amorphous InGaZnO4 of low density (5.53 g/cm³), O atom (bonded to 3 In and 1 Zn; 3.37 Å from the defect) at interstitial H (charge -1; as H on metal; nearest metals Zn at 1.7 Å, In at 1.9 Å, Zn at 3.0 Å, Ga at 3.3 Å and Ga at 3.5 Å) | r²SCAN (remark: not checked against measurements; a learned potential made the glass; usually not the lowest form at this charge; without the cell's charged background, about 0.2 eV higher per unit of positive charge; with the core hole its sign may differ) | initial-state O 1s core-level binding energy shift relative to the O average in the defect-free film 0.01 eV | initial-state contribution to the O 1s binding energy shift, referenced to the same atom with no defect present -0.23 eV